Calculated properties

r²SCAN gives Ba2Pt4AuIn3 in P-4m2 a density of states at the Fermi level with spin-orbit coupling of 0.47 per eV per atom.